Calculations on a surface Al atom (bonded to 7 Al, and to Cl and W of the adsorbate; 0.3 Å above the adsorbate-free surface's top heavy atom) beside the adsorbed product of the step WCl5 → WCl4* + Cl* on bare Al(111) slab (adsorbed at an areal density of 0.91/nm²) with r2SCAN on r2SCAN+rVV10 geometries (remark: the product may have lower forms) yield a Bader charge on Al in the ground state of 0.80 e and a final-state partial charge on Al from Bader analysis, including the charge of the core hole of -0.44 e.

Calculations on the silicon-gallium pair (Si<sub>Al</sub>–Ga<sub>Al</sub>) in w-aluminium nitride (q = -1) with r2SCAN yield a Bader charge of one Al atom 4.0 Å from the defect center of 2.41 e, a Bader charge of one N atom 4.1 Å from the defect center of -2.38 e, an Al Bader charge averaged over 2 atoms located 4.4 Å from the center of the defect of 2.41 e, a Bader charge of one N atom 4.5 Å from the defect center of -2.41 e, an Al Bader charge averaged over 2 atoms located 4.6 Å from the center of the defect of 2.41 e and a Bader charge of one N atom 5.7 Å from the defect center of -2.40 e.